the RPA on a reaction (on r²SCAN's orbitals) predicts that monoclinic HfSe2S (P21/m, monoclinic) has a RPA energy of the decomposition reaction yielding solid selenium of 0.12 eV per Se atom.